DFT results

| Formula | Space group | Case | Functional | Result |
|---|---|---|---|---|
| monoclinic Be2Sn2P3As | C2, monoclinic | Pb-for-Sn substitution, 1-in-12 replacement | hybrid DFT (HSE06) | a 12.23 Å; lattice parameter b 5.453 Å; c lattice constant 5.451 Å; mean dopant-site bond length (CN = 4) 2.607 Å; relative change in mean atomic volume 0.521 % |
| WIr | - | slab cut parallel to the (110) plane, approximately 8 Å thick, {100} in cubic notation, with platinum replacing the outermost iridium | DFT (r2SCAN) | electron work function 4.76 eV |